We ran r²SCAN on I trapped at a vacancy of Cu in CuAl2 (I4/mcm) (I next to 3 Cu and 10 Al, one Al atom moved from its own site to a site of Cu) (remark: not checked against measurements; the small cell strains the interstitial, raising its energy) and found that its binding energy of interstitial I to the vacancy (positive if they attract, without zero-point energy) is 2.14 eV and its binding energy of interstitial I to the vacancy (positive if they attract, with zero-point energy) is 2.15 eV.

When I trapped at a vacancy in copper (Fm-3m, #225) (I coordinated by 12 Cu) is calculated with r²SCAN+rVV10 on rescaled r²SCAN geometries (remark: not checked against measurements; the small cell strains the interstitial, raising its energy), the binding energy of interstitial I to the vacancy (positive if they attract, without zero-point energy) is 4.78 eV and the binding energy of interstitial I to the vacancy (positive if they attract, with zero-point energy from r2SCAN) is 4.77 eV.

When I trapped at a vacancy in tungsten (Im-3m, #229) (I coordinated by 14 W) is calculated with RPBE on rescaled r²SCAN geometries (remark: not checked against measurements; the small cell strains the interstitial, raising its energy), the binding energy of interstitial I to the vacancy (positive if they attract, without zero-point energy) is 12.15 eV and the binding energy of interstitial I to the vacancy (positive if they attract, with zero-point energy from r2SCAN) is 12.17 eV.